Compound, Space group, System, Theory, Remark, Result
α-Al2O3, "R-3c, No. 167", "Nb substituting for Al, spin-polarized, total moment 0 μB at charge state +2 and 1 μB at charge state +1", HISS, this method missed its lab check, transition level above valence band (+2/+1) 3.97 eV; transition level below conduction band (+2/+1) 5.47 eV
rutile SnO2, -, "N substituting for O, spin-polarized, total moment 2 μB at charge state +1 and 1 μB at charge state 0", DD-r2SCAN, one charge is never the lowest (negative U), transition level above valence band (+1/0) 0.91 eV; transition level below conduction band (+1/0) 3.08 eV
Mg3CdTe4, P-43m, "Cu on Mg's site, an ordered alloy", G0W0 from r2SCAN + r2SCAN+rVV10 relaxation energies, "spin-orbit coupling matters here, and is left out; less sure for a partly filled d or f shell; the host's gap may be too narrow; not converged with the cell's size; not checked against measurements", transition level above valence band (0/-1) 1.15 eV
Si-I, -, "defect pair of a substitutional Ga atom and a substitutional Pt atom, ground-state configuration in each charge state", DD-r2SCAN, the spin is unsure, transition level above valence band (0/-1) 0.78 eV; pressure coefficient of the transition level's height above the valence band (0/-1) -5 meV/GPa; pressure coefficient of the transition level's depth below the conduction band (0/-1) -12 meV/GPa
adjacent Nb-on-W and P-on-S substitution pair in suspended monolayer 2H-WS2, -, -, dielectric-dependent range-separated hybrid r2SCAN, such values missed their lab check, transition level above valence band (0/-1) 0.99 eV; transition level below conduction band (0/-1) 1.94 eV; transition level relative to the vacuum level (0/-1) -5.45 eV; transition level above valence band (-1/-2) 2.19 eV; transition level below conduction band (-1/-2) 0.74 eV; transition level relative to the vacuum level (-1/-2) -4.24 eV
rhombohedral BaTiO3, -, Si substituting for Ba, HSE, a charge may not be stable; the host's gap is unsure, transition level above valence band (+2/0) 3.39 eV; transition level below conduction band (+2/0) 0.77 eV; transition level above valence band (0/-1) 3.48 eV; transition level below conduction band (0/-1) 0.68 eV
monoclinic HfO2, P21/c, "La on Hf's site next to Zr on Hf's site, net spin 3 μB at charge +2 and 2 μB at charge +1", HSE, the host itself traps this carrier about as well, transition level above valence band (+2/+1) 0.23 eV; transition level below conduction band (+2/+1) 5.49 eV
anosovite-type Ta3N5, -, "Sr substituting for Ta, 4c site, 6-fold coordinated by nitrogen, average site–N distance 2.08 Å", r2SCAN with HSE06 band edges, not converged with the cell's size, transition level above valence band (+1/0) 0.36 eV; transition level below conduction band (+1/0) 1.91 eV
triclinic ordered GeSe0.25S0.75, "P-1, No. 2", "Mo substituting for Ge, ordered alloy, Wyckoff position 2i, coordinated by 3 S at an average distance of 2.44 Å", r2SCAN+rVV10 with HSE06 band edges, a charge may not be stable; less sure for a partly filled d or f shell, transition level above valence band (0/-1) 1.03 eV; transition level below conduction band (0/-1) 0.59 eV; transition level above valence band (-1/-2) 1.23 eV; transition level below conduction band (-1/-2) 0.39 eV
rutile TiO2, -, Mo in an interstitial position, DD-RSH-CAM, a lower state may be missing; less sure for a partly filled d or f shell; a charge may not be stable; this method missed its lab check, transition level above valence band (+3/+2) 3.28 eV; transition level below conduction band (+3/+2) 0.83 eV; transition level above valence band (+2/+1) 3.47 eV; transition level below conduction band (+2/+1) 0.65 eV; transition level above valence band (+1/0) 3.57 eV; transition level below conduction band (+1/0) 0.55 eV
tetragonal ordered AlSb0.5As0.5, "P-4m2, No. 115", "Sn substituting for Sb, ordered alloy", DD-RSH-CAM, "spin-orbit coupling matters here, and is left out; this method missed its lab check", transition level above valence band (0/-1) 0.59 eV; transition level below conduction band (0/-1) 0.83 eV
4H-SiC, P63mc, "N on C's site next to a vacancy of C, on the hexagonal site of C and the quasi-cubic site of C, net spin 1 μB at charge 0 and 0 μB at charge -1", HSE, -, transition level above valence band (0/-1) 2.10 eV; transition level below conduction band (0/-1) 1.04 eV